First-principles data

Within LDA on r2SCAN+rVV10 geometries, a freestanding (-111)-oriented monoclinic HfO2 (P21/c) thin film with a thickness of 6 cation layers (2 substitutional Dy (surface-layer Hf site) and 1 V_O per 44 Å² supercell, clean slab) (remark: the same calculation in r2SCAN+rVV10 missed its lab check) is found to have a segregation energy from the film's middle (negative if favorable) of -1.131 eV per Dy.